First-principles data

When trigonal VWCl₆ (P-31m) is calculated with r2SCAN+U+rVV10, the incompressibility is 16 GPa.
We ran r2SCAN on hexagonal LiWN₂ (P6₃/mmc) and found that its volume per atom is 10 Å^3/atom.
When CuAl3 (Cmcm) is calculated with r2SCAN, the spectral width of the hyperbolic region is 0.00 eV, the chroma in the L*a*b* color space is 1, the lightness index L* is 88, the CIELAB red–green component is 1, the b* color value (+ yellow, − blue) is 1 and the smallest principal value of ħω_p is 5.53 eV.
We ran PBEsol on Cr3Co2SiN (Fd-3m) and found that its E_f is -0.5 eV atom⁻¹.